{"compound": "CaCoPt4AuSn", "space_group": "P4/mmm", "method": "r2SCAN", "remark": "with spin-orbit coupling", "ΔE vs. competing phases [meV atom⁻¹]": 146}
{"compound": "La₄AlN₃ (lanthanum aluminum nitride)", "space_group": "P4/nmm", "method": "r2SCAN", "ΔE vs. competing phases [meV atom⁻¹]": 28, "D(EF) [per eV per atom]": 0.35}
{"compound": "Sb₃O₄F₇", "space_group": "P2₁/m", "method": "r2SCAN+rVV10", "ΔE vs. competing phases [meV atom⁻¹]": 32}
{"compound": "CsCa3Ir", "space_group": "P21/c", "method": "r2SCAN", "remark": "with spin-orbit coupling", "ΔE vs. competing phases [meV atom⁻¹]": 102}